Co$_4$S$_3$OCl$_4$ (P3m1, no. 156) by BEEF-vdW → calculated min. direct gap 0.815 eV
Zn$_4$Au$_3$NiSr$_2$ (Amm2, no. 38) by PBEsol → cell volume per atom 20 Å3/atom
V$_3$Ta$_2$ (Fmmm, no. 69), at 8 GPa by GAM → average DOS within approximately ±0.2 eV of the Fermi level 1.472 states/eV per atom
TiReS3Se (P3m1) by optB88-vdW → formation enthalpy -0.9 eV atom⁻¹
Al$_7$P$_3$AsSb$_3$ (R3m, no. 160) by PET-MAD-S 1.6+D3(BJ) (machine-learned potential) → bulk modulus 66 GPa
SnB$_2$O$_3$F$_2$ (P31m, no. 157) by RS-DDH+SOC → calculated min. direct gap 7.065 eV
ZnCoPb$_2$O$_2$Se$_2$ (P3m1, no. 156) by LDA (remark: not the ground state) → maximum local spin moment 2.227 μB
ZrPtSSe3 (P3m1), +2.25% biaxial strain in the (0001) plane, other dimensions held by HISS+SOC → calculated energy band gap 0.9 eV
Au2ZnSiSe4 (I-4) by GW (G0W0 from r2SCAN) → calculated energy band gap 0.7 eV
NiSiGe (F$\bar{4}$3m, no. 216) by optB88-vdW → lowest Γ-point phonon frequency excluding acoustic modes (imaginary reported as negative) 205.8 1/cm
CaInSnH (P3m1) by PET-MAD-S 1.6 (machine-learned potential) → lowest Γ-point phonon frequency excluding acoustic modes (imaginary reported as negative) 89.42 1/cm
LaYGaSn (Amm2) by r²SCAN → electron-phonon coupling parameter 0.427, mean free path of electrons at 300 K 3.391 nm
BiGaMg$_2$O$_6$ (R3, no. 146), -4.5% biaxial strain in the (10-10) plane by HSE06 → cell volume per atom 10 Å3/atom
PbMg$_2$S$_3$ (P$\bar{3}$m1, no. 164), +1% biaxial strain in the (0001) plane by PBEsol+D3(BJ) → cell volume per atom 20 Å3/atom
BeZn2CdTe4 (P-42m), on the lattice of BeMgZn2Te4 by PBEsol (remark: without LO-TO splitting) → highest-frequency Γ mode without LO–TO splitting 423 1/cm
AgPd$_2$Hf (P4/mmm, no. 123) by PET-OMat-S (machine-learned potential) → lowest Γ-point phonon frequency excluding acoustic modes (imaginary reported as negative) 26.43 1/cm